Computed values

We ran revPBE on LuNi₅ (P6/mmm) ((11-20) in-plane biaxial strain of -2.4%) and found that its magnetic moment is 0.2 μB/atom.

We ran PET-OMat-S (machine-learned potential) on RhCo (P3m1) (remark: not the ground state) and found that its heat of formation is 0.1 eV atom⁻¹.